TcRh3 intermetallic in #164 / r2SCAN / formation energy: -0.05 eV per atom
AgRhF4 in P2/m / HSE06 / calculated band gap: 2.83 eV